Crystal, Symmetry, Case, Method, Result
ordered Cs₀.₄Li₀.₆I, C2/m, at 6 GPa, PBEsol, longest Li–neighbour distance in the first coordination sphere 3.058 Å; volume change -22.35 %
Li₂PbGeS₃Se, Cm, +1% (010) biaxial strain, r2SCAN, longest Li–neighbour distance in the first coordination sphere 2.586 Å; εzz (z normal to the (010) plane) -0.686 %
ordered Cs₀.₅Li₀.₅CuBr₂, I222, under uniaxial strain of -1% in the [100] direction, r2SCAN, longest Li–neighbour distance in the first coordination sphere 2.547 Å; mean lateral strain ε_lat 0.391 %
NaLiH₄O₂BrI, Pm, at 4 GPa, r2SCAN, longest Li–neighbour distance in the first coordination sphere 1.953 Å; volume change -13.74 %
Li₃ClI₂, Imm2, +0.75% (001) biaxial strain, r2SCAN, longest Li–neighbour distance in the first coordination sphere 2.469 Å; εzz (z normal to the (001) plane) -1.153 %
Li3RhO4, Cmmm, +2% biaxial strain in the (010) plane, HSE06, longest Li–neighbour distance in the first coordination sphere 2.272 Å; εzz (z normal to the (010) plane) -1.570 %
Li₄CuNBrCl, Imm2, -1% (010) biaxial strain, r2SCAN, longest Li–neighbour distance in the first coordination sphere 1.991 Å; εzz (z normal to the (010) plane) 0.657 %
lithium triniobate (LiNb₃O₈), Cm, at 4 GPa, r2SCAN, longest Li–neighbour distance in the first coordination sphere 2.110 Å; volume change -3.072 %